We ran DFT (r2SCAN) on an O atom (neighbours Ga at 1.90 Å (which has 4 O), Ga at 2.06 Å (5 O), In at 2.32 Å (5 O), In at 2.32 Å (5 O); 2.76 Å from the defect) at an O vacancy holding one H (charge +1; as H on metal; the missing O was bonded to 3 In and 1 Zn; nearest metals Zn at 1.8 Å, In at 2.1 Å, In at 2.4 Å, In at 2.5 Å and Ga at 3.6 Å) in amorphous InGaZnO4 (a-InGaZnO4) (remark: not checked against measurements; a learned potential made the glass; without the cell's charged background, about 0.2 eV higher per unit of positive charge; with the core hole its sign may differ) and found that its initial-state O 1s binding-energy shift (relative to its element's mean in the defect-free film) is 0.57 eV and its initial-state O 1s binding-energy shift (relative to the same atom without the defect) is 0.43 eV.